Simulation summary

NiSi, (001) film, about 8 Å thick, with Pt for the outermost Ni / GGA-PBEsol / average DOS within approximately ±0.2 eV of the Fermi level 0.379 states/eV per atom